PET-OMAD-S (machine-learned potential) run on Sc4In3N7 [I4/mmm], at 3 GPa finished: cell volume per atom = 11.6 Å³/atom
optB86b-vdW run on cabriite (CuPd₂Sn), 4 GPa finished: electronic DOS in a window of about ±0.4 eV centered on the Fermi energy = 0.460 states/eV per atom
DFT-PBEsol run on AsSb₂SeY₄ [#65] finished: cell volume per atom = 26.2 Å³/atom
r²SCAN+D3(BJ) run on HI₂La [#160] finished: computed band gap E_g = 3.37 eV
r²SCAN+rVV10 run on GeI₆Mn₂ [#162] (remark: without LO-TO splitting) finished: highest-frequency Γ mode without LO–TO splitting = 182 1/cm
DFT-PBEsol run on B₂SnTe₄ [#97] finished: formation energy = 0.18 eV/atom
HSEsol run on CrMoP₂ [#187], 6% unlike-species pairs, P6̄m2 ordering finished: electronic DOS in a window of about ±0.4 eV centered on the Fermi energy = 0.322 states/eV per atom
EAM (force field) run on Cu8Al [C2/m] finished: compression modulus = 98 GPa
PBEsol+DMFT run on CuLiMn₄Pt₂ [#21] finished: computed band gap E_g = 0.00 eV
r²SCAN+rVV10 run on NiO₄Y₂ [#139] (remark: doubtful: it includes the strain energy of another functional's geometry) finished: formation energy = -2.99 eV/atom
rev-vdW-DF2 run on Mo₃S₂Se₄TaTe₂ [#156] finished: calculated density = 7.264 g/cm^3, average nearest-neighbor distance ⟨d_NN⟩ = 2.584 angstrom, unit-cell edge length a = 3.310 angstrom, lattice parameter c = 26.60 angstrom, Ta-site bond length averaged over the 6 nearest neighbours = 2.809 angstrom
DFT-PBEsol run on Sn3Se4 [C2/m], -1% biaxial strain in the (001) plane finished: computed band gap E_g = 0.00 eV